Simulation summary

Task: estimate the r²SCAN result for Pb5SSe4 (Immm).
Answer: longest distance from S to its first shell of neighbours 3.071 Å

Q: What does PBE+D3(BJ) give for HfSn3S7Se (Pm, No. 6) (-1% uniaxial strain parallel to [100])?
A: The longest distance from S to its first shell of neighbours is 2.674 Å and the mean transverse strain is 0.252 %.

Q: What does r²SCAN+D3(BJ) give for NbS2Cl2 (C2/m, No. 12) (-1.6% uniaxial strain parallel to [100])?
A: The longest distance from S to its first shell of neighbours is 2.000 Å and the mean transverse strain is 0.332 %.

Q: What does PBE+D3(BJ) give for ordered W0.5Mo0.5S2 (Pmma, No. 51)?
A: The longest distance from S to its first shell of neighbours is 2.407 Å.